First-principles data

Mo2 S1 Te3 (space group P3m1) was studied in rev-vdW-DF2, where its lattice constant a equals 3.438 Å and its lattice constant c equals 13.61 Å.

Within DFT (PBE), N substituting for O (site 3 of 3) in Mg3ZnO4 (space group P4/mmm) (under +1.6% of biaxial strain in the (001) plane, 1 in 16) is found to have a lattice constant a of 4.341 Å, a lattice constant c of 4.211 Å, a mean distance from the doped site to its 6 nearest neighbours of 2.124 Å and a change in volume per atom of -0.332 %.

Within r2SCAN meta-GGA, aluminum on the zinc site (Al_Zn) (next to 4 Te) in S1 Te1 Zn2 (space group P3m1) (6.25% Al doping) is found to have a lattice constant a of 4.091 Å, a lattice constant c of 13.38 Å, a mean distance from the doped site to its 4 nearest neighbours of 2.615 Å and a change in volume per atom of 1.261 %.

Phosphorus on the sulfur site (P_S) (site 1 of 4) in S4 Ti1 Zr1 (space group P-3m1) (12.5% P doping) was studied in r2SCAN+D3(BJ), where its lattice constant a equals 3.557 Å, its lattice constant c equals 22.67 Å, its mean distance from the doped site to its 3 nearest neighbours equals 2.479 Å and its change in volume per atom equals -0.873 %.

Within DFT (PBE), Ga2 Sc1 Si2 Ta1 (space group C2) is found to have a lattice constant a of 5.084 Å, a lattice constant b of 8.661 Å, a lattice constant c of 5.147 Å, a density of 7.007 g/cm³, a mean distance to the nearest neighbour of 2.684 Å and a mean distance from Ga to its 10 nearest neighbours of 2.829 Å.

As4 Ga5 P1 (space group Cm) was studied in r2SCAN meta-GGA, where its lattice constant a equals 13.18 Å, its lattice constant b equals 3.976 Å and its lattice constant c equals 9.738 Å.

As measured, YAlO3 (orthorhombic, Pnma) has a density of 5.35 g/cm³ (single crystal, undoped). Within DFT (PBEsol), cubic perovskite YAlO₃ is found to have a lattice constant a of 3.679 Å, a density of 5.465 g/cm³, a mean distance to the nearest neighbour of 1.992 Å and a mean distance from Y to its 12 nearest neighbours of 2.602 Å.

Tantalum on the tungsten site (Ta_W) in hexagonal WO₃ (space group P6/mmm) (16.7% Ta doping) was studied in DFT (PBE), where its lattice constant a equals 7.503 Å, its lattice constant c equals 3.859 Å, its mean distance from the doped site to its 6 nearest neighbours equals 1.977 Å and its change in volume per atom equals 1.542 %.

Within DFT (PBEsol), C1 Ge1 Si2 (space group P3m1) is found to have a lattice constant a of 3.491 Å, a lattice constant c of 5.947 Å, a density of 3.726 g/cm³, a mean distance to the nearest neighbour of 2.046 Å and a shortest distance between two atoms of 1.911 Å.

In the lab, Al3 Ni1 (ε, Pnma) shows a density of 3.95 g/cm³. Within DFT (PBEsol), Al3 Ni1 (space group P2₁/m) is found to have a lattice constant a of 6.320 Å, a lattice constant b of 2.852 Å, a lattice constant c of 6.587 Å, a density of 4.089 g/cm³, a mean distance to the nearest neighbour of 2.518 Å and a β of the conventional cell of 107.3 °.

Al4BiAs2Sb (space group R3m) was studied in DFT (PBE), where its lattice constant a equals 4.260 Å, its lattice constant c equals 41.88 Å, its density equals 4.455 g/cm³, its mean distance to the nearest neighbour equals 2.552 Å and its shortest distance between two atoms equals 2.485 Å.

Within PBE+D3(BJ), S1 Se1 Sn1 (space group P6₃mc) (+1.6% biaxial strain in the (0001) plane, indexed on the ordered cell) is found to have a lattice constant a of 3.814 Å and a lattice constant c of 11.54 Å.